Within LAK on r²SCAN geometries, a Zn atom (bonded to 4 O; to 5 O without the defect; 3.41 Å from the defect) at interstitial H (charge -1; as a hydroxyl; nearest metals Zn at 2.4 Å, Ga at 2.4 Å, Ga at 2.5 Å, Ga at 2.6 Å and In at 2.7 Å) in InGaZnO4 (amorphous, low density, 5.53 g/cm³) (remark: such values missed their lab check; a learned potential made the glass; metals trap two of the electrons, and in HSE06 such forms are almost never as stable as charge +1; includes a lasting rearrangement of the glass) is found to have a quadrupole coupling C_Q of ⁶⁷Zn of -18.8 MHz.